{"compound": "rhombohedral BaTiO₃(101̄0) surface", "method": "DFT (r2SCAN)", "surface energy [J/m2]": 1.00}
{"compound": "stannite-type CuZn₂InSe₄(101) surface", "method": "DFT (r2SCAN)", "surface energy [J/m2]": 0.49}